With r2SCAN+rVV10, we obtain for the reaction Si-O + HCl → Si-Cl + H-O of one molecule with one Si-O bond in amorphous Si2N2O (at one 1.64 Å bond picked as typical, with the attacked Si bonded to 1 O and 3 N, and the leaving O to 2 Si at an angle of 126° to the bond) (remark: this method missed its lab check on reaction energies; a learned potential made the glass; other bonds change too) a ΔG of reaction at 25 °C, 1 bar per gas of 1.76 eV, a ΔG of reaction at 400 °C, 1 bar per gas of 2.35 eV and a ΔG of reaction at 900 °C, 1 bar per gas of 3.11 eV.

With harmonic transition-state theory on r2SCAN+rVV10//rev-vdW-DF2, we obtain for CH3C(C)CC(CH2)CH2* dissociation to CH3C(C)CC(CH)CH2* + H* at the (10-15) surface of ruthenium (remark: the same calculation in rev-vdW-DF2 missed its lab check on barriers) a decadic logarithm of the forward rate coefficient in s⁻¹ at 200 °C of 7.5, a decadic logarithm of the forward rate coefficient in s⁻¹ at 300 °C of 8.4, a decadic logarithm of the forward rate coefficient in s⁻¹ at 400 °C of 9.1 and a log10 of the site-normalized backward rate constant in s⁻¹ at unit coverages, 300 °C of 5.9.

Calculations on wurtzite Al0.75Sc0.25N with Ga on 16.7% of the cation sites ((0001) film at +2% biaxial strain, one quasi-random Al28Sc12Ga8N48 cell, lowest unconstrained path found for polarization reversal in 48 formula units) with r2SCAN+rVV10 yield a VTS per cation of 23.27 Å^3, a c/a ratio at the transition state of 1.506 and a calculated band-gap energy (at the transition state) of 3.03 eV.

Calculations on an N dangling bond (backed by three Ga) near the interface of SiO2 on the polar faces of GaN (1.0 Å into the GaN from interface 2, the N face, (000-1), of GaN against SiO2, total charge 0, reaction: N• + H2 → N-H + H) with HSE06 + transition-state theory with a kT/h prefactor (remark: one path at one site in one model; the reactants have a lower arrangement; not checked against measurements) yield a decadic logarithm of the forward rate constant in 1/s, corrected for zero-point energy, at 125 °C of 9.1 and a decadic logarithm of the forward rate constant in 1/s, corrected for zero-point energy, at 400 °C of 10.9.

With HSE06 + Boltzmann transport with a constant mean free path, we obtain for SnAuNa (space group Pnma, #62) (r2SCAN-relaxed structure, b < a < c) (remark: not checked against measurements) an orbital magnetoresistance with the field perpendicular to the current (three-axis average, field × mean free path = 100 T nm) of 1.3 %, an orbital magnetoresistance with the field perpendicular to the current (three-axis average, field × mean free path = 1000 T nm) of 37 %, an ordinary (orbital) longitudinal magnetoresistance averaged over three axes at a field–mean-free-path product of 100 T nm of 0.60 % and an ordinary (orbital) longitudinal magnetoresistance averaged over three axes at a field–mean-free-path product of 1000 T nm of 11 %.

Calculations on CH3CH(CH3)CH3 adsorbed on Si-terminated t-WSi2(112) with optB88-vdW//rev-vdW-DF2 (remark: the same calculation in rev-vdW-DF2 missed its lab check on binding energies) yield a G_ads (harmonic), 10 Pa, 200 °C of 0.61 eV, a G_ads (harmonic), 10 Pa, 300 °C of 0.83 eV and a G_ads (harmonic), 10 Pa, 400 °C of 1.04 eV.

With harmonic transition-state theory on RPBE//rev-vdW-DF2, we obtain for the reaction CH2CHC* → CHCHC* + H* on Mo/N-terminated β-Mo2N(001) (remark: the program warned about an electronic state) a decadic logarithm of the forward rate coefficient in s⁻¹ at 200 °C of -1.6, a decadic logarithm of the forward rate coefficient in s⁻¹ at 300 °C of 1.0 and a decadic logarithm of the forward rate coefficient in s⁻¹ at 400 °C of 2.9.

With DD-PBE0, we obtain for O_i in low-density a-InGaZnO4 (ρ = 5.24 g/cm³) (site with a peroxide configuration at q = 0, one O bonded to two In (2.14, 2.15 Å), the other to Zn (2.04 Å) and In (2.28 Å), EF at the CBM, referenced to ½O2) (remark: a learned potential made the glass; not checked against measurements, and a related check on crystals missed; one site in one model) a defect formation energy, q = 0 of 0.97 eV.

With r2SCAN meta-GGA, we obtain for the point defect K_{Hf} in tetragonal HfO2 (remark: this charge state isn't settled) a minimum K–O interatomic distance in charge state -1 of 2.29 angstrom, an off-centre displacement of the K atom at charge -1 of 0.30 angstrom, a minimum K–O interatomic distance in charge state -2 of 2.44 angstrom, an off-centre displacement of the K atom at charge -2 of 0.06 angstrom, a minimum K–O interatomic distance in charge state -3 of 2.45 angstrom and an off-centre displacement of the K atom at charge -3 of 0.00 angstrom.

Calculations on rutile TiO2 with 1 Ti replaced by Gd and 1 O by F in a supercell of 8 formula units (most stable configuration found, fully relaxed cell, P1 symmetry, parent rutile axes a ≤ b, monodomain response at 0 K and fixed strain) with DFT-LDA (remark: the same calculation in r2SCAN+rVV10 missed its lab check; the cell is polar, so this may be a frozen ferroelectric's response; undoped rutile TiO2 comes out much too soft) yield a lowest principal static dielectric constant of 49.3, a middle principal value of the diagonalised static permittivity tensor of 63.2 and a largest principal component of the total (electronic + ionic) static dielectric tensor of 83.4.

With HSE06 on r2SCAN+rVV10 geometries, we obtain for a 5-layer stack of MoS2 in AbA BcB CbC BaB AcA stacking (stacking order: bottom → top, anions: uppercase) (remark: not checked against measurements) an absolute Γ-point VBM position (referenced to the vacuum above) of -5.835 eV, a share of the VBM partial charge density in layer 1 from the bottom of 2 %, a share of the VBM partial charge density in layer 2 from the bottom of 12 %, a share of the VBM partial charge density in layer 3 from the bottom of 31 %, a share of the VBM partial charge density in layer 4 from the bottom of 41 % and a share of the VBM partial charge density in layer 5 from the bottom of 14 %.

Calculations on an N atom (bonded to 2 C and Al) of intact adsorbed Al(NMe2)3 on amorphous SiO2 with 4.1 OH per nm² (coverage 0.69 per nm²) with r2SCAN ΔSCF on r2SCAN+rVV10 geometries (remark: not checked against measurements; one small patch, and a learned potential made the glass; the surface is metastable, as it has a lower form; at best metastable, as a reacted form is lower) yield a N 1s binding energy shift relative to N bonded to 2 C and Al in gas-phase Al(NMe2)3 of -0.13 eV, an initial-state part of the N 1s shift (relative to N bonded to 2 C and Al in gaseous Al(NMe2)3) of 0.47 eV and a final-state (screening) part of the N 1s shift (relative to N bonded to 2 C and Al in gaseous Al(NMe2)3) of -0.60 eV.

Calculations on the gas-phase reaction Mg(NiPr2)2 → MgH(NiPr2) + iPrN=CMe2 with PBE0-D3(BJ) yield a modulus of the imaginary harmonic frequency of the transition structure of 581 cm⁻¹, an internuclear distance of the partially broken C-H bond in the activated complex of 1.771 angstrom, an internuclear distance of the partially broken Mg-N bond in the activated complex of 2.084 angstrom and a transition-state Mg-H bond length (bond being formed) of 1.829 angstrom.

With r2SCAN meta-GGA, we obtain for the W/W via interface, bcc (110) on both sides, with 12.3 C atoms/nm² at the interface (bottom-to-top order, close-packed directions parallel) (remark: an idealized interface) a ⟨q_Bader⟩ of interlayer C of -1.47 e and a d_min(C-W) of 2.12 angstrom.

With HSE06 hybrid DFT, we obtain for the point defect Mn_{In} in bixbyite In2O3 (space group Ia-3, #206) (charge 0, spin 2, on the In site with 6 O at a mean 2.19 Å, about C2 symmetry, nucleus: In with 6 O at 2.16 to 2.24 Å, 3.75 Å from the atom with the most spin, mean of 2 alike) (remark: the isotropic part lacks core polarization) a principal ¹¹⁵In hyperfine coupling constant of smallest magnitude of 10.0 MHz, an indium-115 hyperfine tensor eigenvalue with the second-largest absolute value of 10.0 MHz and a ¹¹⁵In hyperfine A-tensor eigenvalue with the largest absolute value of 11.6 MHz.

Calculations on a freestanding ZrO2 membrane with (100) faces and 6 cation layers, derived from the polar oIII polymorph (Pca2_1) (clean slab at +1.5% equibiaxial strain, polar axis along [001]) with r2SCAN+rVV10 (remark: not checked against measurements; it may have no barrier to the lower form; only metastable) yield an eff. coordination no., cation layer 1 from the surface, avg. of both faces of 4.8, an eff. coordination no., cation layer 2 from the surface, avg. of both faces of 5.9 and an eff. coordination no., cation layer 3 from the surface, avg. of both faces of 6.3.